First-principles data

* MnVRh2 (P4/mmm): PBEsol+DMFT (remark: not the ground state) max. long-lived d moment (PM state) 3.414 Bohr magnetons, largest instantaneous d-electron local moment 3.615 Bohr magnetons
* LaCuV2O7Cl (P4/mmm), in the unit cell of LaCuTa2O7Cl: PBEsol+DMFT max. long-lived d moment (PM state) 0.920 Bohr magnetons, largest instantaneous d-electron local moment 1.460 Bohr magnetons